DFT (r2SCAN) run on Au₃Cu₄Ni (#139) finished: color coordinate L* = 85, a* coordinate in CIELAB color space = 0.00, b* (CIELAB color) = 8, C*_ab = 8
r2SCAN+rVV10 run on La6Ru2PdBr3 (C2/m) finished: average interband ε₂ between 800 and 2500 nm = 14
r2SCAN+rVV10 run on RbTlCu2I4 (I222) finished: Bader partial charge averaged over Rb sites = 0.82 e, Bader partial charge averaged over Tl sites = 0.61 e, Bader partial charge averaged over Cu sites = 0.30 e, Bader partial charge averaged over I sites = -0.51 e
r2SCAN shifted to the HSE06 gap run on Ca₂Cs₂O₉Si₃ (#7) finished: refractive index n (λ → ∞) = 1.62, ε_∞ = 2.62, index of refraction at 589 nm = 1.63, Δn (long-wavelength limit) = 0.007, birefringence value (Δn) at λ = 589 nm = 0.007, Abbe number V_d = 62
DFT (r2SCAN) run on CaAl₂Si₂O₇(OH)₂·H₂O (#63) finished: effective electron mass in the c direction = 0.46 m_e, effective electron mass in the b direction = 0.47 m_e, electron effective mass along a = 0.47 m_e
r2SCAN shifted to the HSE06 gap run on BiCu₂O₆V (#2) finished: refractive index at 589 nm for light polarized at 39° to b = 2.17, refractive index at 589 nm at 29° to the c axis = 2.32, index of refraction for a-polarized light (589 nm) = 2.36
DFT (r2SCAN) run on TmFe2B2 (I4/mmm) finished: elastic stiffness C11 = 284 GPa, elastic stiffness C12 = 228 GPa, elastic stiffness C13 = 102 GPa, elastic stiffness C33 = 268 GPa, elastic stiffness C44 = 145 GPa, elastic stiffness C66 = 201 GPa
DFT (r2SCAN) run on Hf₆Rh₅Ru (#65), 99Ru Mössbauer spectrum finished: Ru IS vs. Ru metal = 0.01 mm/s, electric quadrupole interaction parameter eQV_zz for ruthenium = -0.11 mm/s, EFG tensor eigenvalue V_zz for Ru = -1.44 ×10²¹ V/m², EFG asymmetry parameter η at the Ru site = 0.31